Calculated properties

When ordered GaP₀.₂As₀.₈ [R3m] is calculated with GGA-PBEsol, the hole mass (harmonic mean over directions) is 0.097 m_e.

We ran GGA-PBEsol on a sheet of Al4TeSe2S (+2% uniaxial strain in its plane, at right angles to a shortest lattice vector) and found that its hole mass (harmonic mean over directions) is 0.232 m_e, its energy relative to the unstrained cell is 2.379 meV/atom and its uniaxial stress, positive in tension is 1.285 N/m.

When Li₂TaNbO₆ [R3̄] (pressure: 7.5 GPa) is calculated with GGA-PBE (remark: doubtful), the hole mass (harmonic mean over directions) is 1.711 m_e.

When P₂Se₅ [Fdd2] is calculated with GGA-PBEsol, the hole mass (harmonic mean over directions) is 0.833 m_e.

When ordered Mg₀.₆Zn₀.₄O [C2/m] (under biaxial strain of -0.8% in the (001) plane) is calculated with GGA-PBE (remark: doubtful), the hole mass (harmonic mean over directions) is 0.999 m_e.

We ran r²SCAN on Rb5CuSe3 [P-62m] (+1% biaxial strain in the (11-20) plane) (remark: doubtful) and found that its hole mass (harmonic mean over directions) is 3.010 m_e.

When K2GeBr6 [P21/c] is calculated with r²SCAN (remark: doubtful), the hole mass (harmonic mean over directions) is 1.838 m_e.

We ran PBE+SOC on ordered CdS₀.₇₅Se₀.₂₅ [R3m] and found that its hole mass (harmonic mean over directions) is 0.292 m_e.

We ran GGA-PBEsol on Zr3HfO8 [Pmm2] (+0.75% uniaxial strain along [100]) (remark: doubtful) and found that its hole mass (harmonic mean over directions) is 1.657 m_e.

When Ga4PAs3 [P3m1] is calculated with GGA-PBEsol, the hole mass (harmonic mean over directions) is 0.122 m_e.

When SnSrTi2O6 [P4mm] is calculated with revPBE (remark: doubtful), the hole mass (harmonic mean over directions) is 0.754 m_e.

We ran PBE+D3(BJ) on PTaF₈ [Cmmm] (remark: doubtful) and found that its hole mass (harmonic mean over directions) is 1.728 m_e.

We ran revPBE on KCO2 [Pbam] (remark: doubtful) and found that its hole mass (harmonic mean over directions) is 3.182 m_e.

We ran rev-vdW-DF2 on Y₂Ge₂O₅ [P3̄m1] and found that its hole mass (harmonic mean over directions) is 1.614 m_e.

When HfTiO4 [R-3m] is calculated with vdW-DF, the hole mass (harmonic mean over directions) is 0.659 m_e.

When ordered Rb₀.₆Na₀.₄Br [I4/mmm] is calculated with RPBE, the hole mass (harmonic mean over directions) is 2.056 m_e.

When Li4SbTaO6 [C2] is calculated with GGA-PBE (remark: doubtful), the hole mass (harmonic mean over directions) is 1.984 m_e.

When CaPbZr₂O₆ [Pmm2] is calculated with GGA-PBEsol, the hole mass (harmonic mean over directions) is 1.143 m_e.

When ScInGa2O6 [R3] (+2.25% biaxial strain in the (0001) plane) is calculated with PW91 (remark: doubtful), the hole mass (harmonic mean over directions) is 2.146 m_e.

When MgIr₂O₄ [Fd3̄m] is calculated with LDA (remark: doubtful), the hole mass (harmonic mean over directions) is 6.766 m_e.

When GaScO₃ [R3m] (using the GaAlO₃ cell parameters) is calculated with r²SCAN, the hole mass (harmonic mean over directions) is 1.421 m_e.

When GaTaC₂ [P6₃mc] (using the GaVC₂ cell parameters) is calculated with GGA-PBEsol (remark: doubtful: the gap is so narrow that the bands may be inverted), the hole mass (harmonic mean over directions) is 0.846 m_e.

We ran GGA-PBE on TaSbO₅ [P2/m] (under biaxial strain of +2.4% in the (001) plane) (remark: doubtful: the gap is so narrow that the bands may be inverted) and found that its hole mass (harmonic mean over directions) is 1.814 m_e.

We ran GGA-PBE on SiO2 [Pna21] (-1.5% biaxial strain in the (001) plane) (remark: doubtful) and found that its hole mass (harmonic mean over directions) is 3.945 m_e.